Simulation summary

When WSi [P213] is calculated with r2SCAN, the signed spin polarisation of the current (majority +, minority −) is 0.00 %, the ħω_p (minimum over directions) is 4.11 eV, the largest principal plasma frequency is 4.11 eV, the product of bulk resistivity and electron mean free path is 12.6 10⁻¹⁶ Ω m², the resistivity–mean free path product along the most favorable axis is 12.6 10⁻¹⁶ Ω m² and the ρ × λ (worst-case axis) is 12.6 10⁻¹⁶ Ω m².
When Ti3Se2S4 [No. 156] is calculated with r²SCAN+rVV10, the signed spin polarisation of the current (majority +, minority −) is 0.00 %, the root mean square Fermi velocity is 3.18 10⁵ m/s, the ħω_p (minimum over directions) is 0.36 eV, the product of bulk resistivity and electron mean free path is 116.9 10⁻¹⁶ Ω m², the resistivity–mean free path product along the most favorable axis is 83.7 10⁻¹⁶ Ω m² and the ρ × λ (worst-case axis) is 565.5 10⁻¹⁶ Ω m².
When CuAl2-type Ta2Ni is calculated with r2SCAN, the signed spin polarisation of the current (majority +, minority −) is 0.00 %, the ħω_p (minimum over directions) is 3.66 eV, the largest principal plasma frequency is 4.40 eV, the product of bulk resistivity and electron mean free path is 11.1 10⁻¹⁶ Ω m², the resistivity–mean free path product along the most favorable axis is 9.1 10⁻¹⁶ Ω m² and the ρ × λ (worst-case axis) is 12.5 10⁻¹⁶ Ω m².
When TiTa2Mo [Immm] is calculated with r2SCAN, the signed spin polarisation of the current (majority +, minority −) is 0.00 %, the ħω_p (minimum over directions) is 4.51 eV, the largest principal plasma frequency is 6.88 eV, the product of bulk resistivity and electron mean free path is 7.3 10⁻¹⁶ Ω m², the resistivity–mean free path product along the most favorable axis is 4.9 10⁻¹⁶ Ω m² and the ρ × λ (worst-case axis) is 11.3 10⁻¹⁶ Ω m².
When Ta2TeSe2 [P21/m] is calculated with r²SCAN+rVV10, the signed spin polarisation of the current (majority +, minority −) is 0.00 %, the root mean square Fermi velocity is 2.44 10⁵ m/s, the ħω_p (minimum over directions) is 1.16 eV, the product of bulk resistivity and electron mean free path is 49.5 10⁻¹⁶ Ω m², the resistivity–mean free path product along the most favorable axis is 28.7 10⁻¹⁶ Ω m² and the ρ × λ (worst-case axis) is 78.8 10⁻¹⁶ Ω m².
When Ba4GaSn3 [No. 25] is calculated with r2SCAN, the signed spin polarisation of the current (majority +, minority −) is 2 %, the ħω_p (minimum over directions) is 0.36 eV, the largest principal plasma frequency is 2.14 eV, the product of bulk resistivity and electron mean free path is 66.6 10⁻¹⁶ Ω m², the resistivity–mean free path product along the most favorable axis is 45.2 10⁻¹⁶ Ω m² and the root mean square Fermi velocity is 3.44 10⁵ m/s.
We ran r²SCAN+rVV10 on SbSe2 [No. 164] and found that its signed spin polarisation of the current (majority +, minority −) is 0.00 %, its root mean square Fermi velocity is 5.29 10⁵ m/s, its ħω_p (minimum over directions) is 2.95 eV, its product of bulk resistivity and electron mean free path is 19.4 10⁻¹⁶ Ω m², its resistivity–mean free path product along the most favorable axis is 16.8 10⁻¹⁶ Ω m² and its ρ × λ (worst-case axis) is 27.9 10⁻¹⁶ Ω m².
We ran r²SCAN+D4 on LaZrIr [No. 129] and found that its signed spin polarisation of the current (majority +, minority −) is 0.00 %, its root mean square Fermi velocity is 4.22 10⁵ m/s, its ω_p,a is 4.33 eV, its b-axis plasma frequency is 4.33 eV, its unscreened plasma frequency along c is 4.87 eV and its ħω_p (minimum over directions) is 4.33 eV.
When Y5Ru [No. 12] is calculated with r2SCAN, the signed spin polarisation of the current (majority +, minority −) is 0.00 %, the ħω_p (minimum over directions) is 1.58 eV, the largest principal plasma frequency is 2.23 eV, the product of bulk resistivity and electron mean free path is 34.5 10⁻¹⁶ Ω m², the resistivity–mean free path product along the most favorable axis is 25.3 10⁻¹⁶ Ω m² and the ρ × λ (worst-case axis) is 44.4 10⁻¹⁶ Ω m².
We ran r2SCAN on V3C [No. 182] and found that its signed spin polarisation of the current (majority +, minority −) is 0.00 %, its ħω_p (minimum over directions) is 2.61 eV, its largest principal plasma frequency is 3.80 eV, its product of bulk resistivity and electron mean free path is 13.9 10⁻¹⁶ Ω m², its resistivity–mean free path product along the most favorable axis is 9.8 10⁻¹⁶ Ω m² and its ρ × λ (worst-case axis) is 17.6 10⁻¹⁶ Ω m².
When Hf4Os5Al [No. 123] is calculated with r2SCAN, the signed spin polarisation of the current (majority +, minority −) is 0.00 %, the ħω_p (minimum over directions) is 3.19 eV, the largest principal plasma frequency is 4.75 eV, the product of bulk resistivity and electron mean free path is 22.8 10⁻¹⁶ Ω m², the resistivity–mean free path product along the most favorable axis is 19.3 10⁻¹⁶ Ω m² and the ρ × λ (worst-case axis) is 35.6 10⁻¹⁶ Ω m².
When A15 Nb3Os [Pm-3n] is calculated with r2SCAN, the signed spin polarisation of the current (majority +, minority −) is 0.00 %, the ħω_p (minimum over directions) is 4.84 eV, the largest principal plasma frequency is 4.84 eV, the product of bulk resistivity and electron mean free path is 10.7 10⁻¹⁶ Ω m², the resistivity–mean free path product along the most favorable axis is 10.7 10⁻¹⁶ Ω m² and the ρ × λ (worst-case axis) is 10.7 10⁻¹⁶ Ω m².